| formula | space group | case | theory | remark | result |
|---|---|---|---|---|---|
| InGa2PAs2 | #8 | substitutional tellurium impurity at the arsenic site (next to 3 Ga and 1 In), 1 in 12 | SOGGA | doubtful: it includes the strain energy of another functional's geometry | substitutional energy 0.8 eV |
| Ga4Ge4TeS3 | Pm | - | r2SCAN+D3(BJ) | - | hole conductivity effective mass (directional harmonic mean) 0.209 m₀; energy of mixing ΔE_mix (reference states: GaGeTe and GaGeS, both in space group R-3m) 8.627 meV/atom |
| HfPtS4 | C2/m | - | r2SCAN+D3(BJ) | - | computed bandgap 1.1 eV |
| SrAl4O7 | C2/c | Zr substituting for Al (site 1 of 2), 1 in 8 | LDA | doubtful: differences from other cells or methods may come from unequal k-meshes, smearings or other settings | highest spin moment of any atom 0.409 μ_B |
| Ta7Ru6B8 | P6/m | C substituting for B (6-fold site), 1 in 16 | HSE06 | - | D(E) averaged from about 0.4 eV below to about 0.4 eV above EF 0.286 states/eV per atom |
| In5NP4 | #160 | - | r2SCAN | - | cell volume per atom 24 Å3/atom |
| Sr3SSe2 | P-3m1 | (11-20) surface, 6.5 Å film | HISS | doubtful: it includes the strain energy of another functional's geometry | specific surface energy 0.9 J m⁻² |
| Tl2MnCl2Br4 | #139 | neutral chlorine on the manganese site, 36-atom cell | PBEsol | doubtful: the moment doesn't fit the electron count, so bands are partly filled on this k-mesh | computed HOMO-LUMO gap 0.000 eV |
| Sr3Al2Si2 | #71 | substitutional tin impurity at the silicon site, 10% Sn | OFR2 | - | D(E) averaged from about 0.4 eV below to about 0.4 eV above EF 0.325 states/eV per atom |
| Ba3Cu2Si4 | C2/m | - | r2SCAN | - | D(E) averaged from about 0.2 eV below to about 0.2 eV above EF 0.569 states/eV per atom |
| HgZn2STe2 | #156 | neutral vacancy on the tellurium sublattice (next to 3 Hg and 1 Zn), 24-atom cell | r2SCANh | - | computed widest gap in the density of states around EF 0.703 eV; computed HOMO-LUMO gap 0.703 eV |
| Ta2WCN2 | #156 | neutral vacancy on the nitrogen sublattice (next to 6 Ta), 24-atom cell | HSE06 | - | D(E) averaged from about 0.4 eV below to about 0.4 eV above EF 0.199 states/eV per atom |
| Pd8Te | - | (110) film, about 12 Å thick | vdW-DF2 | - | work function 5.4 eV |
| Sc5Cu4Al | #123 | (101)-oriented surface, 12.6 Å film | LDA | doubtful: it includes the strain energy of another functional's geometry | specific surface energy 1.8 J m⁻² |
| YScCu | #107 | neutral yttrium on the copper site, 27-atom cell, from the pure elements | r2SCAN+SOC | doubtful: it includes the strain energy of another functional's geometry | E_form 1.7 eV |
| Ca2RhNi3Sb4 | P-4m2 | - | r2SCAN | - | D(E) averaged from about 0.4 eV below to about 0.4 eV above EF 0.576 states/eV per atom |
| ScNbSi | #139 | (100)-oriented surface, 3.8 Å film | r2SCAN | doubtful | D(E) averaged from about 0.2 eV below to about 0.2 eV above EF 1.400 states/eV per atom |
| CoNi2Cu | I4/mmm | (100) surface, 7.0 Å film | PBEsol | - | net spin moment 0.8 μ_B/atom |
| Hg3CdTe4 | #7 | - | PET-MAD-S 1.6+D3(BJ) (machine-learned potential) | - | Voigt–Reuss–Hill shear modulus 9.41 GPa; Young's modulus (Voigt–Reuss–Hill average) 26.22 GPa; highest phonon frequency at q = 0 for the cell used in the calculation 150.6 cm⁻¹; isotropic Poisson ratio (VRH) 0.394; aggregate compressional wave velocity VP 2.710 km s⁻¹; transverse sound velocity vt of the polycrystalline aggregate 1.134 km s⁻¹ |
| Mg2TaN3 | #12 | - | r2SCAN | - | a-axis length 5.350 Å; b-axis length 9.251 Å; c 5.351 Å; density 7.232 g/cm^3; mean nearest-neighbour distance 2.127 Å; lattice angle β of the conventional cell 109.6 ° |
| MgHfSn2 | #166 | (10-10)-oriented surface, 5.7 Å film | PET-OMAD-S (machine-learned potential) | - | specific surface energy 0.9 J m⁻² |
| Ag3TaSSe3 | #160 | - | PBEsol | - | bulk modulus 27 GPa |
| Hf2Ta2C3 | #12 | (001)-oriented surface, 15.9 Å film | r2SCAN | - | mean nearest-neighbour distance 2.162 Å; film thickness t from the outermost nuclear positions 14.19 Å; closest atom–atom distance 2.015 Å |
| TiTaV2O6 | #146 | - | r2SCAN | - | a-axis length 5.130 Å; c 14.23 Å |